DFT results

Compound  Space group  System  Method  RPBE limiting potential for the hydrogen evolution reaction [V]  RPBE-calculated *H binding free energy ΔG(*H) [eV]
tetragonal TiPt5Si  P4/mmm, No. 123  reactions: hydrogen, pH: 0  RPBE  -0.10  -0.10
monoclinic Rh7CuGe8  Pm, No. 6  reactions: hydrogen, pH: 0  RPBE  -0.02  -0.02